{"formula": "Si0.5Ge0.5(100)-(2×1), with one H on each dimer atom, after replacing 6.5 H per nm² by I", "case": "reaction H(surface) + 1/2 I2(g) → I(surface) + 1/2 H2(g), 1.23 nm² cell", "xc": "RPBE//r2SCAN+rVV10", "remark": "r2SCAN+rVV10 missed its lab check on metals; one random arrangement of the alloy", "average reaction energy from zero to this coverage [eV]": -0.50}